DFT results

α-cristobalite SiO2(101) surface with 4.9 single silanol groups per nm², band of the torsion of OH bonded to Hf (one mode per cell) at the reacting site after the step Hf-O-H* + AlMe3 → Hf-O-AlMe2* + CH4 (earlier: HfCl4 binds at O-H and loses Cl as HCl, then H2O replaces the grafted group's Cl with OH, releasing HCl (three times)), cell area 1.6 nm² | GGA-PBEsol (remark: not checked against measurements; the product may have lower forms; less sure, as it couples to atoms that were held; rough, from few k-points) | infrared intensity (per cell, summed over both in-plane directions): 35 km/mol